Simulation summary

formula; symmetry; functional; result
C12H12N2O6; P-1; r2SCAN+rVV10; "mean Bader charge on carbon atoms 0.58 e; mean Bader charge on hydrogen atoms 0.27 e; mean Bader charge on oxygen atoms -1.24 e; mean Bader charge on nitrogen atoms -1.37 e"
Ca2NiIn2; C2/m; r2SCAN; "mean Bader charge on calcium atoms 1.35 e; mean Bader charge on nickel atoms -0.96 e; mean Bader charge on indium atoms -0.86 e"
La2NbO5; Pnma; r2SCAN; "mean Bader charge on lanthanum atoms 2.15 e; mean Bader charge on niobium atoms 2.38 e; mean Bader charge on oxygen atoms -1.34 e"
Sr2Pd3Bi4; Fmmm; r2SCAN+rVV10; "mean Bader charge on strontium atoms 1.40 e; mean Bader charge on palladium atoms -0.58 e; mean Bader charge on bismuth atoms -0.27 e"
Pt2AgAu4; P1; r2SCAN; "mean Bader charge on platinum atoms -0.14 e; mean Bader charge on silver atoms 0.29 e; mean Bader charge on gold atoms 0.00 e"
K3UO4; P2/c; r2SCAN+U; "mean Bader charge on potassium atoms 0.82 e; mean Bader charge on uranium atoms 2.72 e; mean Bader charge on oxygen atoms -1.30 e"
Ca2Pt3CuSi4; P-4m2; r2SCAN; "mean Bader charge on calcium atoms 1.42 e; mean Bader charge on platinum atoms -1.93 e; mean Bader charge on copper atoms -0.13 e; mean Bader charge on silicon atoms 0.77 e"
Mg4Sb2N; I4/mmm; r2SCAN; "mean Bader charge on magnesium atoms 1.64 e; mean Bader charge on antimony atoms -2.02 e; mean Bader charge on nitrogen atoms -2.52 e"
Ag2Au; Cmcm; r2SCAN; "mean Bader charge on silver atoms 0.15 e; mean Bader charge on gold atoms -0.29 e"
SnBiSb; P3m1; r2SCAN+rVV10; "mean Bader charge on tin atoms 0.17 e; mean Bader charge on bismuth atoms 0.04 e; mean Bader charge on antimony atoms -0.22 e"
BaZnAl2; R-3m; r2SCAN; "mean Bader charge on barium atoms 1.13 e; mean Bader charge on zinc atoms -1.47 e; mean Bader charge on aluminum atoms 0.17 e"
Sr2GdOsO6; P21/c; r2SCAN; "mean Bader charge on strontium atoms 1.62 e; mean Bader charge on gadolinium atoms 2.10 e; mean Bader charge on osmium atoms 2.35 e; mean Bader charge on oxygen atoms -1.28 e"
Pd4AuBi2; C2/m; r2SCAN; "mean Bader charge on palladium atoms -0.21 e; mean Bader charge on gold atoms -0.35 e; mean Bader charge on bismuth atoms 0.60 e"
CsPbCo2Br8; R-3; r2SCAN+U+rVV10; "mean Bader charge on cesium atoms 0.87 e; mean Bader charge on lead atoms 1.28 e; mean Bader charge on cobalt atoms 1.08 e; mean Bader charge on bromine atoms -0.54 e"
Mg5Ga2As6; Pbam; r2SCAN; "mean Bader charge on magnesium atoms 1.64 e; mean Bader charge on gallium atoms 0.66 e; mean Bader charge on arsenic atoms -1.59 e"
C18H20CuN4O6; P-1; r2SCAN+rVV10; "mean Bader charge on nitrogen atoms -0.96 e; mean Bader charge on hydrogen atoms 0.13 e; mean Bader charge on copper atoms 1.15 e; mean Bader charge on carbon atoms 0.37 e; mean Bader charge on oxygen atoms -1.09 e"